Computed values

| Compound | System | Theory | Remark | min. P-In bond distance [Å] | Largest bonded P–In distance [Å] | P–O bond length to the adsorbate [Å] |
|---|---|---|---|---|---|---|
| clean InP(110) | surface P atom (bonded to 3 In, and to O of the adsorbate; 0.2 Å below the adsorbate-free surface's top heavy atom) beside reacted H2O2 (split into O (on P) and H2O (on In)), areal coverage of 0.68 per square nanometer | r²SCAN+rVV10 | other products may be lower | 2.55 | 2.60 | 1.54 |